With PET-OMat-S (machine-learned potential), we obtain for VLi₆PO₈ [Pm] a bulk modulus B of 66 GPa.
With PBEsol, we obtain for the (11-20) surface of B2NP [R3m] (5.8 Å film) an ionization potential (IP) of 5.37 eV.
Calculations on TiZrHfSiO₈ [Imm2] with PBEsol yield an average bond length from Si to its 6 closest atoms of 1.837 angstrom.
With LDA, we obtain for Ti₄C₃N [R3̄m] an electronic density of states near the Fermi level (within about 0.4 eV) of 0.218 states/eV per atom.
With PBEsol, we obtain for InGaAs2 [Cm] a unit cell dimension a of 13.78 angstrom, a lattice parameter b of 4.156 angstrom, a unit cell dimension c of 7.219 angstrom, a volumetric mass density of 5.455 g/cm³, an average distance from each atom to its closest neighbor of 2.505 angstrom and an angle β between the conventional lattice vectors a and c of 99.92 degrees.
With PBE+D3(BJ), we obtain for a sheet of NbSSe [P3m1] (2 layers) an energy of cleavage of 0.66 J m⁻².
Calculations on the (112̄0) facet of ordered Sn₀.₅Ge₀.₅Se [R3m] (thickness t = 4.1 Å) with PBE yield a specific surface energy of 0.13 J m⁻².
Calculations on Sn_{Zr} (6-fold site) in Ni₂Zr₄N [Fd3̄m] (1 out of 16) with PBEsol yield an energy of substitution of -0.41 eV.